Relaxed structures from a DFT study of these cases:
- bis(ethylcyclopentadienyl)ruthenium adsorbed on a full inhibitor layer of chlorotrimethylsilane (bound by SiMe3Cl → SiC3H8Cl* + ½ H2; 2.5 per nm²) on bare Ru(0001)
- the reaction Ru(EtCp)2 → C14H17Ru* + H* (by C-H scission; Ru(EtCp)2 = bis(ethylcyclopentadienyl)ruthenium) at a full inhibitor layer of chlorotrimethylsilane (bound by SiMe3Cl → SiC3H8Cl* + ½ H2; 2.5 per nm²) on bare Ru(0001)
- bis(ethylcyclopentadienyl)ruthenium adsorbed on a full inhibitor layer of chlorotrimethylsilane (bound by SiMe3Cl → SiC3H8Cl* + ½ H2; 2.5 per nm²), less one molecule per cell, on bare Ru(0001)
- the reaction Ru(EtCp)2 → C14H17Ru* + H* (by C-H scission; Ru(EtCp)2 = bis(ethylcyclopentadienyl)ruthenium) at a full inhibitor layer of chlorotrimethylsilane (bound by SiMe3Cl → SiC3H8Cl* + ½ H2; 2.5 per nm²), less one molecule per cell, on bare Ru(0001)

They can include metastable forms and reference structures, such as a clean host or a free molecule. Learned potentials proposed many of the starting structures, and made any amorphous part.

A slab (C26Cl4H50Ru101Si4), relaxed in r2SCAN+rVV10 with the first 50 atoms held:
185
Lattice="13.485 0 0 -6.7425 11.6784 0 0 0 30" pbc="T T F"
Ru 0 1.557 6
Ru 2.697 1.557 6
Ru 5.394 1.557 6
Ru 8.091 1.557 6
Ru 10.788 1.557 6
Ru -1.349 3.893 6
Ru 1.348 3.893 6
Ru 4.045 3.893 6
Ru 6.742 3.893 6
Ru 9.439 3.893 6
Ru -2.697 6.229 6
Ru 0 6.229 6
Ru 2.697 6.229 6
Ru 5.394 6.229 6
Ru 8.091 6.229 6
Ru -4.046 8.564 6
Ru -1.349 8.564 6
Ru 1.348 8.564 6
Ru 4.045 8.564 6
Ru 6.742 8.564 6
Ru -5.394 10.9 6
Ru -2.697 10.9 6
Ru 0 10.9 6
Ru 2.697 10.9 6
Ru 5.394 10.9 6
Ru 1.348 0.779 8.126
Ru 4.045 0.779 8.126
Ru 6.742 0.779 8.126
Ru 9.439 0.779 8.126
Ru 12.136 0.779 8.126
Ru 0 3.114 8.126
Ru 2.697 3.114 8.126
Ru 5.394 3.114 8.126
Ru 8.091 3.114 8.126
Ru 10.788 3.114 8.126
Ru -1.349 5.45 8.126
Ru 1.348 5.45 8.126
Ru 4.045 5.45 8.126
Ru 6.742 5.45 8.126
Ru 9.439 5.45 8.126
Ru -2.697 7.786 8.126
Ru 0 7.786 8.126
Ru 2.697 7.786 8.126
Ru 5.394 7.786 8.126
Ru 8.091 7.786 8.126
Ru -4.046 10.121 8.126
Ru -1.349 10.121 8.126
Ru 1.348 10.121 8.126
Ru 4.045 10.121 8.126
Ru 6.742 10.121 8.126
Ru 2.711 1.546 10.218
Ru -0.001 1.573 10.204
Ru 8.082 1.55 10.235
Ru -1.349 3.894 10.244
Ru 1.348 3.88 10.224
Ru 4.039 3.889 10.231
Ru 9.44 3.898 10.246
Ru -0.012 6.24 10.245
Ru 5.409 6.233 10.249
Ru 2.693 6.251 10.242
Ru 1.344 8.539 10.247
Ru -4.053 8.559 10.232
Ru 6.738 8.566 10.245
Ru -0.011 10.907 10.233
Ru 10.802 1.55 10.272
Ru 5.383 1.554 10.257
Ru 6.745 3.9 10.252
Ru -2.689 6.232 10.29
Ru 8.092 6.23 10.25
Ru -1.35 8.559 10.252
Ru 4.051 8.568 10.261
Ru -5.408 10.897 10.265
Ru -2.707 10.905 10.254
Ru 2.71 10.905 10.254
Ru 5.395 10.914 10.273
Ru 1.393 0.8 12.32
Ru 4.035 0.774 12.291
Ru 6.759 0.817 12.319
Ru 9.428 0.789 12.291
Ru -0.01 3.112 12.334
Ru 5.4 3.122 12.325
Ru 8.118 3.073 12.289
Ru 10.794 3.121 12.28
Ru 2.736 3.172 12.324
Ru -1.341 5.408 12.348
Ru 9.433 5.418 12.327
Ru 4.034 5.465 12.307
Ru 6.747 5.484 12.277
Ru -2.738 7.802 12.314
Ru 2.728 7.794 12.291
Ru 5.411 7.773 12.285
Ru -4.056 10.116 12.315
Ru 1.336 10.11 12.262
Ru 6.742 10.094 12.295
Ru -1.342 10.157 12.29
Ru 1.401 5.382 12.388
Ru 8.097 7.805 12.351
Ru 4.042 10.093 12.35
Ru 12.136 0.767 12.513
Ru -0.007 7.818 12.456
C 0.039 1.672 13.771
C 2.677 4.593 13.815
H 1.026 1.021 14.059
C 7.766 1.478 14.114
H 3.568 5.321 14.106
C -4.198 8.35 14.09
H 8.217 2.52 14.238
Si 0.387 6.267 14.279
H -3.119 7.99 14.256
Cl -0.03 9.492 14.253
H 8.583 0.794 14.43
H -4.185 9.411 14.447
H -1.791 4.845 14.52
Si 11.864 0.059 14.715
H -0.099 2.121 14.762
H 2.446 4.225 14.817
H 4.646 0.085 14.887
Cl 5.498 3.398 14.893
Cl 9.05 5.314 14.922
H 6.148 6.603 14.904
Cl 3.705 10 14.868
H 7.124 10.252 15.05
C -1.025 5.336 15.143
Si 8.465 7.314 15.416
H 2.268 7.453 15.447
Si 6.512 1.624 15.485
H 6.162 8.231 15.566
H 2.354 2.178 15.714
H -0.553 4.538 15.728
C 6.623 7.245 15.651
C 6.54 10.932 15.679
C 5.174 0.381 15.8
H 11.352 2.265 15.769
H -1.553 6.015 15.821
C 1.381 6.895 15.753
H 9.951 1.213 15.853
C 11.037 1.232 15.947
H 0.482 0.012 16.071
H -1.162 11.155 16.262
H 1.7 6.036 16.355
H 0.769 7.541 16.389
H 4.457 0.833 16.493
H 6.137 10.367 16.525
C 2.12 2.688 16.639
H 6.405 6.845 16.647
H -0.084 2.345 16.895
H 11.288 0.956 16.976
H 8.005 2.906 17.003
H -3.129 7.713 16.993
C 7.308 2.072 17.113
C -4.213 7.609 17.074
C 0.832 2.787 17.256
H 4.101 3.523 17.266
H 7.865 1.216 17.505
C 3.049 3.395 17.466
H -4.608 8.528 17.517
H -4.003 10.791 17.481
H 9.053 6.792 17.766
H 6.55 2.345 17.853
H 11.648 3.039 18.373
C -4.111 11.296 18.429
C 0.956 3.548 18.463
Ru 2.19 1.741 18.591
C 2.334 3.919 18.585
H 4.716 0.296 18.869
H -6.299 11.101 18.869
H -0.467 4.985 19.082
C 3.679 0.255 19.163
C -5.326 11.467 19.162
C -1.36 3.048 19.356
C -0.151 3.975 19.374
H 2.751 4.513 19.385
H -1.063 2.024 19.594
H 11.376 3.37 20.081
H 4.818 3.019 20.169
C 1.718 0.536 20.342
C 3.12 0.834 20.349
H 0.244 4.061 20.39
H 5.836 1.622 20.521
C 5.094 2.302 20.944
H 1.015 0.828 21.108
C 3.864 1.548 21.433
H 5.573 2.841 21.763
H 3.177 2.238 21.93
H 4.166 0.817 22.194

A slab (C26Cl4H50Ru101Si4), relaxed in r2SCAN+rVV10 with the first 50 atoms held:
185
Lattice="13.485 0 0 -6.7425 11.6784 0 0 0 30" pbc="T T F"
Ru 0 1.557 6
Ru 2.697 1.557 6
Ru 5.394 1.557 6
Ru 8.091 1.557 6
Ru 10.788 1.557 6
Ru -1.349 3.893 6
Ru 1.348 3.893 6
Ru 4.045 3.893 6
Ru 6.742 3.893 6
Ru 9.439 3.893 6
Ru -2.697 6.229 6
Ru 0 6.229 6
Ru 2.697 6.229 6
Ru 5.394 6.229 6
Ru 8.091 6.229 6
Ru -4.046 8.564 6
Ru -1.349 8.564 6
Ru 1.348 8.564 6
Ru 4.045 8.564 6
Ru 6.742 8.564 6
Ru -5.394 10.9 6
Ru -2.697 10.9 6
Ru 0 10.9 6
Ru 2.697 10.9 6
Ru 5.394 10.9 6
Ru 1.348 0.779 8.126
Ru 4.045 0.779 8.126
Ru 6.742 0.779 8.126
Ru 9.439 0.779 8.126
Ru 12.136 0.779 8.126
Ru 0 3.114 8.126
Ru 2.697 3.114 8.126
Ru 5.394 3.114 8.126
Ru 8.091 3.114 8.126
Ru 10.788 3.114 8.126
Ru -1.349 5.45 8.126
Ru 1.348 5.45 8.126
Ru 4.045 5.45 8.126
Ru 6.742 5.45 8.126
Ru 9.439 5.45 8.126
Ru -2.697 7.786 8.126
Ru 0 7.786 8.126
Ru 2.697 7.786 8.126
Ru 5.394 7.786 8.126
Ru 8.091 7.786 8.126
Ru -4.046 10.121 8.126
Ru -1.349 10.121 8.126
Ru 1.348 10.121 8.126
Ru 4.045 10.121 8.126
Ru 6.742 10.121 8.126
Ru 2.71 1.541 10.218
Ru 0 1.571 10.206
Ru 5.377 1.554 10.238
Ru 8.085 1.565 10.249
Ru -1.349 3.894 10.242
Ru 1.35 3.876 10.225
Ru 4.045 3.884 10.243
Ru 6.74 3.901 10.242
Ru -0.002 6.241 10.243
Ru 2.702 6.247 10.245
Ru 5.409 6.236 10.25
Ru 8.092 6.229 10.245
Ru -4.057 8.559 10.224
Ru -1.343 8.563 10.239
Ru 6.735 8.564 10.245
Ru -0.011 10.906 10.246
Ru 10.808 1.551 10.279
Ru 9.442 3.889 10.252
Ru -2.682 6.229 10.275
Ru 1.342 8.535 10.27
Ru 4.048 8.569 10.265
Ru -5.407 10.9 10.263
Ru -2.702 10.907 10.258
Ru 2.709 10.907 10.254
Ru 5.391 10.918 10.275
Ru 1.396 0.798 12.321
Ru 4.042 0.779 12.293
Ru 6.779 0.761 12.299
Ru 9.405 0.822 12.316
Ru -0.014 3.133 12.342
Ru 5.437 3.095 12.325
Ru 8.114 3.143 12.269
Ru 10.791 3.132 12.293
Ru 2.748 3.16 12.324
Ru -1.328 5.407 12.317
Ru 9.454 5.418 12.332
Ru 4.057 5.451 12.317
Ru 6.751 5.488 12.273
Ru -2.734 7.793 12.282
Ru 2.721 7.787 12.301
Ru 5.408 7.78 12.288
Ru 8.097 7.8 12.349
Ru -4.058 10.117 12.308
Ru -1.352 10.118 12.297
Ru 1.35 10.125 12.257
Ru 6.743 10.097 12.293
Ru 1.409 5.383 12.39
Ru 4.046 10.094 12.353
Ru 12.15 0.774 12.514
Ru -0.009 7.814 12.502
C 0.051 1.696 13.776
C 2.68 4.557 13.827
H 1.053 1.07 14.061
H 3.577 5.253 14.139
C -4.2 8.357 14.072
C 7.806 0.445 14.169
H -3.124 8.006 14.226
Si 0.622 6.356 14.341
H 8.804 0.931 14.353
Cl -0.66 9.168 14.435
H -4.185 9.419 14.43
H 1.169 11.082 14.519
Si 11.89 0.048 14.71
H -0.102 2.139 14.77
Cl 6.156 3.224 14.762
H 2.425 4.142 14.805
H -1.49 5.004 14.843
H 4.457 0.246 14.925
Cl 9.24 5.345 14.946
H 6.24 6.556 14.922
Cl 3.762 9.97 14.859
H 7.054 10.132 15.048
H 2.717 7.463 15.191
Si 6.689 1.24 15.431
C -0.69 5.502 15.4
Si 8.546 7.307 15.435
H 10.368 1.885 15.511
C 1.804 7.057 15.633
C 6.717 7.14 15.714
H 6.221 8.113 15.741
C 6.564 10.902 15.654
C 5.068 0.428 15.816
H -6.159 11.635 15.927
C 11.102 1.217 15.965
H -0.184 4.732 15.997
H -1.154 6.217 16.088
H 1.324 7.854 16.209
H 2.088 6.259 16.328
H -1.511 11.146 16.311
H 11.883 1.846 16.402
H 3.987 4.507 16.429
H 4.515 1.083 16.496
H 1.825 2.864 16.458
H 6.187 10.436 16.569
H 6.549 6.639 16.673
H 10.627 0.665 16.78
H 8.41 2.315 16.868
H -3.009 7.759 16.924
C 7.575 1.631 17.024
C -4.093 7.709 17.047
C 2.597 2.926 17.215
C 3.737 3.789 17.195
H -4.288 11.263 17.32
H -4.434 8.688 17.396
H 7.971 0.709 17.459
H 6.882 2.077 17.741
H 9.159 6.976 17.822
H -0.526 3.162 18.044
H 0.283 5.878 18.086
H 0.747 1.182 18.287
H -1.671 4.465 18.344
C 2.649 2.125 18.401
C 4.507 3.522 18.368
C -4.479 11.324 18.394
H 5.426 4.015 18.646
H 2.593 7.134 18.643
H -5.188 10.537 18.661
C 1.713 1.022 18.776
C -1.239 3.557 18.77
H 11.441 2.832 18.892
C 0.91 5.689 18.943
H -3.537 11.124 18.909
Ru 2.536 4.232 18.962
C 3.838 2.499 19.11
C 2.136 6.359 19.239
H 1.526 1.052 19.854
H 4.168 2.076 20.048
C 0.657 4.722 19.971
C -0.54 3.833 20.096
C 2.652 5.812 20.453
H -0.23 2.89 20.556
H -1.251 4.291 20.795
C 1.742 4.805 20.901
H 3.57 6.102 20.941
H 1.852 4.199 21.789

A slab (C26Cl4H50Ru101Si4), relaxed in r2SCAN+rVV10 with the first 50 atoms held:
185
Lattice="13.485 0 0 -6.7425 11.6784 0 0 0 30" pbc="T T F"
Ru 0 1.557 6
Ru 2.697 1.557 6
Ru 5.394 1.557 6
Ru 8.091 1.557 6
Ru 10.788 1.557 6
Ru -1.349 3.893 6
Ru 1.348 3.893 6
Ru 4.045 3.893 6
Ru 6.742 3.893 6
Ru 9.439 3.893 6
Ru -2.697 6.229 6
Ru 0 6.229 6
Ru 2.697 6.229 6
Ru 5.394 6.229 6
Ru 8.091 6.229 6
Ru -4.046 8.564 6
Ru -1.349 8.564 6
Ru 1.348 8.564 6
Ru 4.045 8.564 6
Ru 6.742 8.564 6
Ru -5.394 10.9 6
Ru -2.697 10.9 6
Ru 0 10.9 6
Ru 2.697 10.9 6
Ru 5.394 10.9 6
Ru 1.348 0.779 8.126
Ru 4.045 0.779 8.126
Ru 6.742 0.779 8.126
Ru 9.439 0.779 8.126
Ru 12.136 0.779 8.126
Ru 0 3.114 8.126
Ru 2.697 3.114 8.126
Ru 5.394 3.114 8.126
Ru 8.091 3.114 8.126
Ru 10.788 3.114 8.126
Ru -1.349 5.45 8.126
Ru 1.348 5.45 8.126
Ru 4.045 5.45 8.126
Ru 6.742 5.45 8.126
Ru 9.439 5.45 8.126
Ru -2.697 7.786 8.126
Ru 0 7.786 8.126
Ru 2.697 7.786 8.126
Ru 5.394 7.786 8.126
Ru 8.091 7.786 8.126
Ru -4.046 10.121 8.126
Ru -1.349 10.121 8.126
Ru 1.348 10.121 8.126
Ru 4.045 10.121 8.126
Ru 6.742 10.121 8.126
Ru 2.705 1.541 10.209
Ru -0.002 1.573 10.207
Ru 5.379 1.556 10.231
Ru 8.086 1.57 10.247
Ru -1.348 3.897 10.236
Ru 1.344 3.889 10.235
Ru 4.043 3.889 10.239
Ru 6.742 3.898 10.248
Ru 0.002 6.228 10.247
Ru -4.058 8.557 10.227
Ru 6.738 8.563 10.248
Ru -0.007 10.901 10.247
Ru 2.704 10.905 10.25
Ru 10.807 1.55 10.278
Ru 9.436 3.888 10.252
Ru -2.692 6.228 10.264
Ru 2.696 6.24 10.255
Ru 5.406 6.234 10.253
Ru 8.093 6.227 10.255
Ru 1.353 8.547 10.267
Ru -1.343 8.566 10.254
Ru 4.045 8.566 10.266
Ru -5.407 10.899 10.259
Ru -2.695 10.903 10.254
Ru 5.388 10.918 10.275
Ru 1.396 0.802 12.315
Ru 4.036 0.769 12.28
Ru 6.767 0.752 12.308
Ru 9.405 0.812 12.315
Ru 5.429 3.078 12.325
Ru 8.116 3.142 12.278
Ru 10.78 3.128 12.292
Ru 2.724 3.167 12.298
Ru -1.321 5.391 12.297
Ru 4.059 5.441 12.32
Ru 9.46 5.415 12.339
Ru 6.749 5.471 12.283
Ru -2.726 7.814 12.288
Ru -0.025 7.802 12.347
Ru 2.718 7.792 12.301
Ru 5.415 7.775 12.288
Ru -4.045 10.117 12.311
Ru -1.374 10.145 12.281
Ru 1.33 10.137 12.281
Ru 6.743 10.094 12.293
Ru -0.031 3.153 12.362
Ru 8.094 7.792 12.355
Ru 4.046 10.089 12.351
Ru 12.154 0.775 12.508
Ru 1.379 5.444 12.519
C 0.055 1.692 13.771
C 2.706 4.493 13.839
H 1.076 1.087 14.047
C 7.851 0.236 14.095
H 3.633 5.154 14.137
C -4.184 8.351 14.069
H -3.094 8.028 14.221
H 8.865 0.673 14.327
H -4.194 9.411 14.43
H 1.159 10.845 14.419
Si 0.928 6.222 14.678
Si 5.229 11.666 14.692
H -0.101 2.122 14.769
Cl 5.689 2.864 14.819
H 2.505 4.018 14.806
Cl -0.291 8.145 14.816
Cl 3.838 9.902 14.849
H 6.357 6.355 14.909
H 7.072 9.984 14.906
Cl 9.422 5.357 14.961
H -2.047 11.286 15.083
H -1.165 5.007 15.341
H 3.096 7.37 15.254
Si 6.714 1.014 15.371
Si 8.602 7.275 15.434
C 6.664 10.777 15.546
H 10.539 1.847 15.579
C 6.782 6.994 15.69
H 6.221 7.932 15.681
C -0.183 5.18 15.786
C 2.33 6.805 15.79
H -6.002 11.461 15.782
H 0.286 4.203 15.941
C -1.39 11.557 15.914
C 11.21 1.103 16.012
H 2.819 5.929 16.227
H -0.955 10.642 16.327
H 12.004 1.64 16.539
H 8.378 2.477 16.464
H 6.309 10.317 16.471
H 1.954 7.419 16.612
H 4.757 0.355 16.696
H 6.634 6.506 16.66
H 10.658 0.517 16.751
C 7.676 1.711 16.802
H -0.314 5.662 16.76
H -3.004 7.836 16.946
H 2.066 9.834 16.939
C -4.087 7.743 17.055
H 8.235 0.92 17.304
H -4.479 8.712 17.383
H 6.997 2.166 17.527
H -0.191 8.537 17.644
H 9.185 7.012 17.837
C 1.584 9.876 17.906
H 4.077 7.068 18.06
H 5.989 8.519 18.209
C 0.389 9.188 18.28
H 4.884 9.869 18.448
H 1.857 5.714 18.752
C 5.698 9.305 18.909
C 3.6 7.094 19.028
H 6.555 9.969 19.036
C 2.024 10.63 19.039
H 2.893 11.271 19.082
C 2.417 6.38 19.392
Ru 2.037 8.522 19.549
C 0.096 9.519 19.638
C 1.106 10.415 20.118
C 4.029 7.867 20.154
C 5.255 8.721 20.244
H -0.748 9.155 20.204
C 2.108 6.703 20.748
H 6.072 8.123 20.667
H 5.066 9.527 20.96
C 3.101 7.617 21.217
H 1.277 6.319 21.319
H 7.413 0.38 21.385
C 1.163 11.08 21.457
H 2.21 11.286 21.698
H 3.158 8.044 22.207
H -0.551 10.143 22.409
H 0.971 9.286 22.649
C 0.519 10.277 22.579
H 0.638 10.782 23.538

A slab (C26Cl4H50Ru101Si4), relaxed in r2SCAN+rVV10 with the first 50 atoms held:
185
Lattice="13.485 0 0 -6.7425 11.6784 0 0 0 30" pbc="T T F"
Ru 0 1.557 6
Ru 2.697 1.557 6
Ru 5.394 1.557 6
Ru 8.091 1.557 6
Ru 10.788 1.557 6
Ru -1.349 3.893 6
Ru 1.348 3.893 6
Ru 4.045 3.893 6
Ru 6.742 3.893 6
Ru 9.439 3.893 6
Ru -2.697 6.229 6
Ru 0 6.229 6
Ru 2.697 6.229 6
Ru 5.394 6.229 6
Ru 8.091 6.229 6
Ru -4.046 8.564 6
Ru -1.349 8.564 6
Ru 1.348 8.564 6
Ru 4.045 8.564 6
Ru 6.742 8.564 6
Ru -5.394 10.9 6
Ru -2.697 10.9 6
Ru 0 10.9 6
Ru 2.697 10.9 6
Ru 5.394 10.9 6
Ru 1.348 0.779 8.126
Ru 4.045 0.779 8.126
Ru 6.742 0.779 8.126
Ru 9.439 0.779 8.126
Ru 12.136 0.779 8.126
Ru 0 3.114 8.126
Ru 2.697 3.114 8.126
Ru 5.394 3.114 8.126
Ru 8.091 3.114 8.126
Ru 10.788 3.114 8.126
Ru -1.349 5.45 8.126
Ru 1.348 5.45 8.126
Ru 4.045 5.45 8.126
Ru 6.742 5.45 8.126
Ru 9.439 5.45 8.126
Ru -2.697 7.786 8.126
Ru 0 7.786 8.126
Ru 2.697 7.786 8.126
Ru 5.394 7.786 8.126
Ru 8.091 7.786 8.126
Ru -4.046 10.121 8.126
Ru -1.349 10.121 8.126
Ru 1.348 10.121 8.126
Ru 4.045 10.121 8.126
Ru 6.742 10.121 8.126
Ru 2.705 1.541 10.209
Ru -0.002 1.572 10.206
Ru 5.379 1.557 10.231
Ru 8.086 1.57 10.247
Ru -1.348 3.898 10.237
Ru 1.344 3.889 10.235
Ru 4.043 3.889 10.24
Ru 6.742 3.898 10.248
Ru 0.002 6.228 10.247
Ru -4.058 8.557 10.226
Ru 6.738 8.563 10.248
Ru -0.007 10.901 10.246
Ru 2.704 10.904 10.249
Ru 10.808 1.549 10.279
Ru 9.436 3.888 10.251
Ru -2.692 6.228 10.264
Ru 2.696 6.239 10.255
Ru 5.405 6.235 10.253
Ru 8.092 6.227 10.254
Ru 1.354 8.547 10.267
Ru -1.343 8.566 10.254
Ru 4.045 8.567 10.267
Ru -5.407 10.899 10.26
Ru -2.695 10.903 10.254
Ru 5.388 10.919 10.276
Ru 6.767 0.75 12.306
Ru 1.398 0.801 12.314
Ru 4.037 0.768 12.28
Ru 9.407 0.813 12.313
Ru 5.431 3.078 12.327
Ru 8.116 3.141 12.276
Ru 10.78 3.128 12.293
Ru 2.724 3.166 12.298
Ru -1.322 5.39 12.297
Ru 4.06 5.441 12.321
Ru 9.46 5.414 12.339
Ru 6.749 5.471 12.283
Ru -2.726 7.813 12.288
Ru -0.025 7.801 12.347
Ru 2.718 7.792 12.301
Ru 5.414 7.775 12.288
Ru -4.045 10.116 12.313
Ru -1.373 10.144 12.279
Ru 1.33 10.136 12.28
Ru 6.742 10.094 12.293
Ru -0.029 3.153 12.362
Ru 8.093 7.792 12.354
Ru 4.046 10.091 12.352
Ru 12.155 0.775 12.514
Ru 1.38 5.444 12.519
C 0.062 1.692 13.77
C 2.706 4.492 13.84
H 1.083 1.085 14.046
C 7.837 0.237 14.099
H 3.635 5.152 14.136
C -4.183 8.356 14.064
H -3.095 8.032 14.219
H 8.854 0.671 14.325
H -4.192 9.417 14.425
H 1.147 10.845 14.419
Si 0.935 6.212 14.682
Si 5.23 11.675 14.702
H -0.088 2.125 14.768
Cl 5.704 2.864 14.829
H 2.505 4.019 14.808
Cl -0.291 8.131 14.819
H 6.341 6.377 14.918
Cl 3.839 9.916 14.854
H 7.094 10.016 14.915
Cl 9.407 5.364 14.967
H -2.052 11.281 15.081
H -1.149 4.975 15.338
H 3.079 7.399 15.258
Si 6.709 1.007 15.385
Si 8.595 7.286 15.431
H 10.398 1.721 15.621
C 6.669 10.796 15.559
C 6.773 7.018 15.692
H 6.219 7.96 15.679
C -0.172 5.165 15.789
C 2.334 6.803 15.792
H -6.008 11.487 15.811
C -1.404 11.555 15.919
C 11.201 1.101 16.021
H 0.307 4.195 15.96
H 2.852 5.933 16.205
H -0.977 10.642 16.345
H 11.96 1.773 16.432
H 8.336 2.488 16.511
H 6.312 10.321 16.476
H 1.952 7.391 16.629
H 4.733 0.362 16.688
H 6.626 6.539 16.666
H 10.809 0.5 16.846
C 7.673 1.68 16.828
H -0.317 5.655 16.757
H -3.004 7.807 16.949
H 2 9.755 16.914
C -4.091 7.763 17.048
H 8.276 0.89 17.28
H -4.443 8.756 17.344
H 6.995 2.073 17.589
H -0.224 8.417 17.645
H 9.141 7.063 17.847
C 1.521 9.799 17.882
H 4.101 7.063 18.082
H 5.997 8.527 18.253
C 0.343 9.089 18.27
H 4.863 9.861 18.45
H 1.91 5.657 18.763
C 5.679 9.319 18.935
C 3.613 7.085 19.044
C 1.948 10.578 19.002
H 2.803 11.237 19.035
H 6.522 9.999 19.067
C 2.446 6.343 19.402
Ru 2.009 8.476 19.542
C 0.047 9.434 19.624
C 1.038 10.359 20.087
C 4.013 7.872 20.171
H -0.787 9.062 20.198
C 5.222 8.748 20.271
H 6.042 8.17 20.716
C 2.117 6.664 20.754
H 5.007 9.561 20.971
C 3.082 7.606 21.226
H 7.325 0.343 21.32
H 1.294 6.258 21.321
C 1.083 11.049 21.413
H 2.127 11.267 21.654
H 3.124 8.035 22.216
H -0.626 10.115 22.375
C 0.442 10.258 22.546
H 0.901 9.271 22.629
H 0.557 10.777 23.498

A slab (C26Cl4H50Ru101Si4), relaxed in r2SCAN+rVV10 with the first 50 atoms held:
185
Lattice="13.485 0 0 -6.7425 11.6784 0 0 0 30" pbc="T T F"
Ru 0 1.557 6
Ru 2.697 1.557 6
Ru 5.394 1.557 6
Ru 8.091 1.557 6
Ru 10.788 1.557 6
Ru -1.349 3.893 6
Ru 1.348 3.893 6
Ru 4.045 3.893 6
Ru 6.742 3.893 6
Ru 9.439 3.893 6
Ru -2.697 6.229 6
Ru 0 6.229 6
Ru 2.697 6.229 6
Ru 5.394 6.229 6
Ru 8.091 6.229 6
Ru -4.046 8.564 6
Ru -1.349 8.564 6
Ru 1.348 8.564 6
Ru 4.045 8.564 6
Ru 6.742 8.564 6
Ru -5.394 10.9 6
Ru -2.697 10.9 6
Ru 0 10.9 6
Ru 2.697 10.9 6
Ru 5.394 10.9 6
Ru 1.348 0.779 8.126
Ru 4.045 0.779 8.126
Ru 6.742 0.779 8.126
Ru 9.439 0.779 8.126
Ru 12.136 0.779 8.126
Ru 0 3.114 8.126
Ru 2.697 3.114 8.126
Ru 5.394 3.114 8.126
Ru 8.091 3.114 8.126
Ru 10.788 3.114 8.126
Ru -1.349 5.45 8.126
Ru 1.348 5.45 8.126
Ru 4.045 5.45 8.126
Ru 6.742 5.45 8.126
Ru 9.439 5.45 8.126
Ru -2.697 7.786 8.126
Ru 0 7.786 8.126
Ru 2.697 7.786 8.126
Ru 5.394 7.786 8.126
Ru 8.091 7.786 8.126
Ru -4.046 10.121 8.126
Ru -1.349 10.121 8.126
Ru 1.348 10.121 8.126
Ru 4.045 10.121 8.126
Ru 6.742 10.121 8.126
Ru 2.701 1.539 10.248
Ru 0 1.573 10.205
Ru 8.096 1.553 10.249
Ru -1.343 3.876 10.248
Ru 1.335 3.882 10.229
Ru 4.047 3.892 10.216
Ru 6.735 3.896 10.239
Ru 9.439 3.901 10.246
Ru 0 6.223 10.232
Ru 2.692 6.239 10.239
Ru 5.397 6.232 10.248
Ru 6.753 8.554 10.229
Ru -2.675 10.893 10.247
Ru 0.017 10.882 10.243
Ru 10.801 1.548 10.271
Ru 5.388 1.559 10.252
Ru -2.708 6.217 10.251
Ru 8.098 6.23 10.266
Ru 1.346 8.55 10.259
Ru -4.058 8.56 10.254
Ru -1.344 8.574 10.254
Ru 4.04 8.563 10.265
Ru -5.405 10.902 10.269
Ru 2.698 10.906 10.255
Ru 5.396 10.918 10.28
Ru 1.367 0.784 12.325
Ru 4.023 0.796 12.293
Ru 6.739 0.788 12.307
Ru 9.445 0.793 12.307
Ru 2.742 3.126 12.287
Ru 5.446 3.061 12.321
Ru 8.097 3.109 12.286
Ru 10.759 3.141 12.29
Ru -1.355 5.421 12.307
Ru 4.023 5.435 12.271
Ru 6.727 5.448 12.315
Ru 9.442 5.422 12.302
Ru -2.71 7.747 12.275
Ru -0.014 7.771 12.317
Ru 2.674 7.794 12.292
Ru 5.4 7.783 12.293
Ru -3.999 10.14 12.318
Ru 1.353 10.082 12.309
Ru 4.004 10.107 12.335
Ru 6.756 10.081 12.308
Ru -0.009 3.146 12.351
Ru 1.378 5.426 12.409
Ru 8.054 7.804 12.366
Ru -1.41 10.127 12.405
Ru 12.109 0.784 12.534
H -0.006 10.844 13.334
C 0.044 1.666 13.736
C 2.664 4.637 13.948
H 1.012 0.94 14.04
C 6.826 8.514 14.039
C 6.648 2.48 14.053
H 7.745 2.832 14.155
H 5.783 8.056 14.197
H 6.61 9.641 14.187
H -3.632 9.921 14.19
C -2.516 10.206 14.248
H 2.66 3.562 14.285
H 3.621 5.137 14.262
Cl -1.467 6.99 14.275
H 6.701 1.411 14.39
H 4.561 0.681 14.497
H 8.784 0.997 14.647
Si 11.229 0.361 14.662
H -0.069 2.066 14.747
Si 1.272 5.654 14.733
Cl 6.192 5.425 14.799
H -2.157 9.346 14.823
Cl 3.765 9.948 14.862
H 3.033 7.313 15.114
C -2.448 11.468 15.116
C 9.665 1.21 15.267
H 9.813 2.293 15.28
H -0.61 4.143 15.355
H 3.304 0.035 15.51
H -5.152 10.61 15.521
H 0.448 10.648 15.479
Si 6.114 3.437 15.555
C 2.09 7.086 15.624
H 1.491 7.999 15.608
H 3.809 2.494 15.783
Si 7.551 8.284 15.768
C 0.17 4.677 15.9
Cl 8.942 6.733 15.875
H 6.544 11.673 16.098
C 12.288 0.406 16.226
H 9.428 0.861 16.276
C 4.425 3.222 16.311
H 3.892 4.174 16.323
C -5.066 9.848 16.299
C -0.102 11.1 16.292
C -1.497 11.441 16.276
H 0.782 3.952 16.449
H 8.366 3.803 16.507
H -4.007 9.695 16.513
H 12.39 1.443 16.565
H -0.315 5.329 16.629
H 2.32 6.839 16.667
H 5.6 7.083 16.821
C 7.403 3.465 16.892
H -2.492 7.565 17.012
C 6.218 7.953 17.035
H 5.032 11.53 17.017
H 5.565 8.83 17.076
H 0.189 7.455 17.195
H -5.541 10.235 17.204
H 7.521 2.466 17.318
H 4.553 2.889 17.341
C 4.938 0.318 17.564
C 0.443 11.485 17.558
H 7.1 4.148 17.69
C -1.896 7.951 17.823
H 3.965 0.681 17.858
C -0.477 7.883 17.923
Ru -1.051 9.98 17.921
H 1.469 11.36 17.869
H 6.672 7.824 18.021
C 6.131 0.367 18.347
H -4.454 8.493 18.49
C -2.407 8.592 18.996
C -0.094 8.488 19.158
H -4.049 10.862 19.225
H 6.224 0.755 19.351
C -3.85 8.717 19.37
H 0.915 8.598 19.527
C -1.283 8.932 19.814
C -4.245 10.069 19.949
H -4.079 7.929 20.098
H -5.305 10.088 20.209
H -1.325 9.427 20.772
H -3.677 10.298 20.852
